At the DFT-r2SCAN level, NdMgSn [I4/mmm] shows an average interband ε₂ between 800 and 2500 nm of 22.